An ordered monolayer of the alkyne C6H10 (R-C≡CH → RCC* + ½ H2, R = butyl) on bare (111)-oriented silver surface (surface density 5.56 molecules per nm², 2 in each cell) was studied in rev-vdW-DF2 (remark: this kind of calculation missed its lab check; such tilts were far too large), where its mean tilt angle θ of the tails relative to the surface normal equals 7.5 degrees. Within rev-vdW-DF2, an ordered monolayer of the thiol C6H6S (R-SH → RS* + H*, R = phenyl, H* on a surface anion) on bare tetragonal SrTiO3(001), TiO2-ended (surface density 4.95 molecules per nm², 3 in each cell) (remark: this kind of calculation missed its lab check; such tilts were far too large; not every molecule is bonded to the surface; protons moved, so the layer isn't quite the equation's product) is found to have a mean tilt angle θ of the tails relative to the surface normal of 73.7 degrees. An ordered monolayer of the thiol C12H10S (R-SH → RS* + H*, R = biphenyl-4-yl, H* on a surface anion) on unfunctionalized GaN(10-10) (surface density 4.06 molecules per nm², 2 in each cell) was studied in rev-vdW-DF2 (remark: this kind of calculation missed its lab check; such tilts were far too large), where its mean tilt angle θ of the tails relative to the surface normal equals 35 degrees. An ordered monolayer of the carboxylic acid C5H10O2 (R-COOH → RCOO* + H*, R = butyl, H* on a surface anion) on uncoated rutile-phase GeO2(110) (surface density 4.2 molecules per nm², 3 in each cell) was studied in rev-vdW-DF2 (remark: this kind of calculation missed its lab check; sensitive to the slab's thickness; such tilts were far too large; protons moved, so the layer isn't quite the equation's product), where its mean tilt angle θ of the tails relative to the surface normal equals 56.7 degrees. An ordered monolayer of the carboxylic acid C13H10O2 (R-COOH → RCOO* + ½ H2, R = biphenyl-4-yl) on bare (111)-oriented rhodium surface (surface density 4.02 molecules per nm², 2 in each cell) was studied in rev-vdW-DF2 (remark: this kind of calculation missed its lab check; such tilts were far too large), where its mean tilt angle θ of the tails relative to the surface normal equals 10.5 degrees. An ordered monolayer of the carboxylic acid C8H8O2 (R-COOH → RCOO* + ½ H2, R = benzyl) on bare Cu(111) (5.21 molecules per nm², 2 per cell) was studied in rev-vdW-DF2 (remark: this kind of calculation missed its lab check; such tilts were far too large), where its mean tilt angle θ of the tails relative to the surface normal equals 41.5 degrees. Within rev-vdW-DF2, an ordered monolayer of the carboxylic acid C8H8O2 (R-COOH → RCOO* + H*, R = benzyl, H* on a surface anion) on bare rutile SnO2(110) (3.11 molecules per nm², 2 per cell) (remark: this kind of calculation missed its lab check; sensitive to the slab's thickness; such tilts were far too large) is found to have a mean tilt angle θ of the tails relative to the surface normal of 63.5 degrees.